DFT results

compound; symmetry; method; result; experimental value
CsCl-type zirconium cobalt; -; GGA-PBEsol; "mass density 8.08 g/cm3; electronic DOS g(EF) 1.16 per eV per atom"; density 7.7 g/cm³
tetragonal SrTc₂O₆; P4₂/mnm, No. 136; r²SCAN; "mass density 5.61 g/cm3; formation energy ΔEcp relative to the most competing phases 187 meV/atom; E_coh per atom 5.37 eV/atom; electronic DOS g(EF) 0.45 per eV per atom"; -